DFT results

compound  space group  system  theory  result
Ag  Fm-3m  Ag monovacancy at a 90° (edge) 1/2⟨110⟩ dislocation, 1/2⟨110⟩(111) slip system, dislocation line along ⟨112⟩, one defect every 9.9 Å along the dislocation  PBEsol  distance of its best site from the core's centre 6.4 Å; excess Voronoi volume of its best site in the clean core -2.0 %
GaAs  F-43m  As vacancy at the Ga-core 90° Shockley partial, Burgers vector 1/6⟨112⟩, line along ⟨110⟩, glide plane (111), core structure: glide set, with the double-period reconstruction, one defect per 16.0 Å of line  r2SCAN  distance of its best site from the core's centre (charge +1) 0.8 Å; excess Voronoi volume of its best site in the clean core (charge +1) 2.0 %